DFT results

[r2SCAN] BaCaLaBiO₆ (space group P4₂/nnm): energy separation between the two highest valence bands = 0.00 eV
[r2SCAN+rVV10] C₃₈H₃₈O₂ (space group P1̄): energy separation between the two highest valence bands = 0.97 eV
[r2SCAN] Ba₂Sc₂O₅ (space group P4/mmm): energy separation between the two highest valence bands = 0.03 eV
[r2SCAN+rVV10] C₁₃H₉BF₂N₂S (space group Cc): energy separation between the two highest valence bands = 0.00 eV
[r2SCAN+rVV10] Sb₆O₅F₈ (space group P1): energy separation between the two highest valence bands = 0.40 eV
[r2SCAN+rVV10] RbAg₂AsS₄ (space group I4̄2m): energy separation between the two highest valence bands = 0.98 eV
[r2SCAN+rVV10] ZnScInTe₃ (space group Pnma): energy separation between the two highest valence bands = 0.00 eV
[r2SCAN+rVV10] AcMgSnBr (space group R-3m): energy separation between the two highest valence bands = 0.00 eV
[r2SCAN] Na₄Ag₂BiP (space group Amm2): energy separation between the two highest valence bands = 0.10 eV
[r2SCAN+rVV10] Tl₃Er₂TmTe₆ (space group C2/m): energy separation between the two highest valence bands = 0.91 eV
[r2SCAN+rVV10] Cu₂SnCl₆ (space group R3̄): energy separation between the two highest valence bands = 0.00 eV
[r2SCAN] vanadium pentoxide (V₂O₅) (space group Cc): energy separation between the two highest valence bands = 0.22 eV
[r2SCAN+rVV10] C₄H₁₀Cl₂N₆O₄Zn (space group P2₁/c): energy separation between the two highest valence bands = 0.00 eV
[r2SCAN] Sr₂TeF₂ (space group I4/mmm): energy separation between the two highest valence bands = 1.20 eV
[r2SCAN+rVV10] PtP₂O₆F₂ (space group P3̄): energy separation between the two highest valence bands = 0.15 eV
[r2SCAN+rVV10] Cs2Mg2SnTe4 (space group C2/m): energy separation between the two highest valence bands = 1.00 eV
[r2SCAN] AgBiCr₂O₈ (space group I4̄): energy separation between the two highest valence bands = 0.08 eV
[r2SCAN] BaHgF₄ (space group C2/c): energy separation between the two highest valence bands = 0.03 eV
[r2SCAN] Ba₃In₂TeO₉ (space group Immm): energy separation between the two highest valence bands = 0.23 eV
[r2SCAN] MnP4 (space group Cc): energy separation between the two highest valence bands = 0.00 eV
[r2SCAN] Li₃Mg₂BrO₆ (space group C2/m): energy separation between the two highest valence bands = 1.31 eV
[r2SCAN+rVV10] Cs2SiSe2S (space group C2/m): energy separation between the two highest valence bands = 0.00 eV
[r2SCAN] ScPaGeO6 (space group P-31c): energy separation between the two highest valence bands = 0.24 eV
[r2SCAN+rVV10] stannite Ag₂CdGeSe₄: energy separation between the two highest valence bands = 0.00 eV
[r2SCAN] Tl₂SrCr₂O₈ (space group R3̄m): energy separation between the two highest valence bands = 0.47 eV
[r2SCAN] LaPrZr₂O₇ (space group Imma): energy separation between the two highest valence bands = 0.00 eV
[r2SCAN+rVV10] C16H18N2O9 (space group P1): energy separation between the two highest valence bands = 0.40 eV
[r2SCAN+rVV10] RbNa₅P₂ (space group Immm): energy separation between the two highest valence bands = 0.00 eV
[r2SCAN] CuGe₁₂Si₁₆P₃ (space group P1): energy separation between the two highest valence bands = 0.03 eV
[r2SCAN] FrTa(PO₄)₂ (space group C2/m): energy separation between the two highest valence bands = 0.08 eV
[r2SCAN+rVV10] C₄N₅S₃Cl₃ (space group P2₁/m): energy separation between the two highest valence bands = 0.38 eV
[r2SCAN] zinc selenite (ZnSeO₃) (space group Pnma): energy separation between the two highest valence bands = 0.00 eV